Task: estimate the HSE06 result for the point defect Kᵢ in wurtzite gallium mononitride in P6₃mc, #186 (remark: a lower state may be missing; this method missed its lab check).
Answer: highest stable charge state 1 e and q_min (lowest stable charge state) 0.00 e

Q: What does DD-RSH-CAM give for the point defect Crᵢ in zinc-blende boron monophosphide in F4̄3m, #216 (remark: a lower state may be missing; a charge may not be stable; this method missed its lab check)?
A: The highest stable charge state is 2 e and the q_min (lowest stable charge state) is -1 e.

Q: What does DD-RSH-CAM give for the point defect I(C) in 3C-carborundum in F4̄3m, #216 (remark: a further charge may be stable)?
A: The highest stable charge state is 3 e and the q_min (lowest stable charge state) is 0.00 e.

Q: What does HSE06 give for interstitial Na in Cu2O in Pn-3m (remark: a lower state may be missing; the carriers may be the host's own; a further charge may be stable; this method missed its lab check)?
A: The highest stable charge state is 1 e and the q_min (lowest stable charge state) is 0.00 e.

Q: What does DD-RSH-CAM give for the point defect Clᵢ in CdI2-type hafnium(IV) sulfide (remark: a lower state may be missing; the guest may have taken a host atom's site; this method missed its lab check)?
A: The highest stable charge state is 1 e.

Task: estimate the HSE06 result for a vacancy–adatom pair (V_W with an adjacent H adatom) in isolated single-layer 2H-WSe₂ (remark: a charge is only barely stable).
Answer: most positive stable charge state 1 e and q_min (stable charge states) -2 e

Task: estimate the r2SCAN with HSE06 band edges result for the point defect Bi(Zr) in tetragonal zirconium(IV) oxide (remark: this method missed its lab check).
Answer: highest stable charge state 1 e and q_min (lowest stable charge state) -1 e

Task: estimate the HSE06 result for the point defect Au(Hf) in ordered Hf₀.₅Zr₀.₅O₂ in Cmmm, #65 (remark: a further charge may be stable).
Answer: highest stable charge state 1 e and q_min (lowest stable charge state) -3 e